DFT results

silicon dangling bond with two Si neighbors and one O neighbor, near the interface of an Al₂O₃/SiO₂ bilayer on Si(001), 0.5 Å into the Si from interface 1, the upper (001) face of Si against SiO2, total charge 0, reaction: Si• + H2 → Si-H + H
functional: LC-ωPBE
remark: one path at one site in one model; the same calculation in HSE06 missed its lab check
ΔE(∞), reactants and products each at infinite separation: 0.79 eV

Si dangling bond backed by three O close to the nitrided-SiO₂/Si₀.₇₅Ge₀.₂₅(110) interface, with Si₀.₇₅Ge₀.₂₅(110) strained to match Si, 6.1 Å into the amorphous SiO2 from interface 1, total charge 0, reaction: Si• + HF → Si-F + H
functional: HSE06
remark: one path at one site in one model; not checked against measurements
ΔE(∞), reactants and products each at infinite separation: -0.97 eV

a Ga dangling bond (backed by three N) near the interface of SiO2 on the polar faces of Al0.25Ga0.75N, 0.6 Å into the Al0.25Ga0.75N from interface 1, the metal face, (0001), of Al0.25Ga0.75N against SiO2, total charge 0, reaction: Ga• + H2 → Ga-H + H
functional: RPBE
remark: one path at one site in one model; not checked against measurements
ΔE(∞), reactants and products each at infinite separation: 1.52 eV

Si3≡Si• dangling bond near the HfSiO₄/Si(001) interface, 0.5 Å into the Si from interface 2, the lower (001) face of Si against HfSiO4, total charge 0, reaction: Si• + H2 → Si-H + H
functional: LC-ωPBE
remark: one path at one site in one model; an end point may not be fully relaxed; the same calculation in HSE06 missed its lab check
ΔE(∞), reactants and products each at infinite separation: 0.95 eV

As dangling bond bonded to three Ga in the HfO₂/GaAs(110) interfacial region, 1.2 Å into the GaAs from interface 2, the lower (110) face of GaAs against HfO2, total charge 0, reaction: As• + H2 → As-H + H
functional: r²SCAN
remark: one path at one site in one model; not checked against measurements
ΔE(∞), reactants and products each at infinite separation: 1.67 eV

a C dangling bond (backed by three Si) near the interface of Al2O3 on 4H-SiC(0001), 1.0 Å into the 4H-SiC from interface 2, the C face, (000-1), of 4H-SiC against Al2O3, total charge 0, reaction: C• + H2 → C-H + H
functional: r2SCAN+rVV10
remark: one path at one site in one model; an end point may not be fully relaxed; the same calculation in HSE06 missed its lab check
ΔE(∞), reactants and products each at infinite separation: 0.47 eV

Si dangling bond with one Ge and two O back-bonds close to the interface between a SiO₂ overlayer and Ge(001), 1.1 Å into the amorphous SiO2 from interface 2, total charge 0, reaction: Si• + HF → Si-F + H
functional: HSE06
remark: one path at one site in one model; not checked against measurements
ΔE(∞), reactants and products each at infinite separation: -0.48 eV

near-interface N dangling bond back-bonded to two Si for Si₃N₄ on polar GaN faces, 1.8 Å into the amorphous Si3N4 from interface 2, the N face, (000-1), of GaN against Si3N4, total charge 0, reaction: N• + H2 → N-H + H
functional: RPBE
remark: one path at one site in one model; not checked against measurements
ΔE(∞), reactants and products each at infinite separation: 0.16 eV